r²SCAN predicts that interstitial B diffusion in TiSi2 (titanium disilicide) [Fddd] (at the highest saddle for diffusion in three dimensions, B next to 4 Si and 1 Ti, host Si displaced off the lattice sites) has a Bader charge on B of -1.55 e and a boron atomic volume V from Bader partitioning of 12.3 Å^3.

r²SCAN gives a nearest-neighbor B_{Ga}–Vac_{N} pair in wurtzite gallium nitride [P6_3mc] (charge +1, atom: B with 3 N at 1.53 Å, part of the defect) (remark: the vacancy's electrons may be shared out unevenly) a ground-state partial charge on boron from Bader analysis of 2.19 e.